TlScF6 (space group R-3), at 10 GPa by LDA => volume 11.6 Å³ per atom
ordered In₀.₂Al₀.₈P (space group R3m) by r2SCAN => lowest optical phonon at the zone centre (negative if imaginary) 55.08 cm⁻¹
Sc3RhNi2 (space group P4/mmm) by SevenNet-l3i5 (machine-learned potential) => elastic constant C44 28.96 GPa, Poisson's ratio (Hill average) 0.380, longitudinal speed of sound in a polycrystal 5.207 km/s, transverse speed of sound in a polycrystal 2.291 km/s, elastic Debye temperature 304.4 K
In4NPAs2 (space group I-4) by HSE06 => computed band gap 0.20 eV
Sr2NBr (space group R3m) by LDA => electron effective mass 0.24 electron masses
Hf₃PbO₈ (space group Immm), biaxially strained by -2% in the (001) plane by r2SCAN => lowest optical phonon at the zone centre (negative if imaginary) 38.24 cm⁻¹, mean electronic relative permittivity 4.665, long-wavelength refractive index (mean over directions) 2.160
HfNbAsP (space group P6₃mc) by PBEsol => volume 17.5 Å³ per atom
Mg6ZnO7 (space group I4/mmm), +0.8% biaxial strain in the (110) plane by PBEsol => volume 9.5 Å³ per atom
BaSrCa2Pt (space group P4/mmm) by PBEsol => bulk modulus 27 GPa
Mg₂Rh (space group P3̄m1) by PET-OMat-S (machine-learned potential) => formation energy -0.35 eV per atom
Pb₃SeTe₂ (space group Immm), biaxially strained by -1% in the (001) plane by LC-ωPBE => computed band gap 4.17 eV
PbZn₄S₂Se₃ (space group R3m) by MACE-MPA-0 (machine-learned potential) => volume 25.0 Å³ per atom
Si₇C (space group Pmm2), +1.2% strain applied along the [010] axis by HSE06 (remark: doubtful: the run may have ended in a false, metastable or unconverged electronic or spin state) => computed band gap 0.00 eV
ZrHf3CN3 (space group Amm2) by PBEsol => phonon-limited resistivity at 300 K 12.5 μΩ cm
HgBe₃S₃Se (space group R3m), +2% strain along the [112̄0] axis, no transverse cell relaxation by DD-r2SCANH => computed smallest direct gap 2.654 eV
NaMg₂Cd₂P₃ (space group R3̄m) by r2SCAN => lowest optical phonon at the zone centre (negative if imaginary) 54.12 cm⁻¹
Ti₄GaSn (space group P6̄m2), biaxially strained by -3% in the (112̄0) plane by PBEsol (remark: without LO-TO splitting) => highest zone-center phonon 351 cm⁻¹
Ge₄SnS₃Se₂ (space group Imm2) by LDA (remark: doubtful: it includes the strain energy of another functional's geometry) => formation energy -0.30 eV per atom
LaNi₂In (space group R3̄m) by vdW-DF-C09 => volume 19.2 Å³ per atom
In₃GaSeS₃ (space group Pm) by PBEsol (remark: doubtful: it relaxed to a cell whose proportions differ from the given one's by over 8%) => hole mass (harmonic mean over directions) 0.407 m_e, shear modulus (Hill average) 21.82 GPa, Young's modulus (Hill average) 53.96 GPa, Poisson's ratio (Hill average) 0.236, longitudinal speed of sound in a polycrystal 3.437 km/s
InGa2 (space group I4/mmm), on the lattice of InSn2 by optB86b-vdW => computed band gap 0.00 eV
BeZnTe₂ (space group Cm) by r2SCAN => hole mass (harmonic mean over directions) 0.296 m_e
TaAsO₅ (space group P4/nmm), -3.6% strain along the [110] axis, no transverse cell relaxation by r2SCAN => computed smallest direct gap 5.006 eV
ordered In₀.₈₇₅Al₀.₁₂₅P (space group F4̄3m) by HSE06 => computed band gap 1.71 eV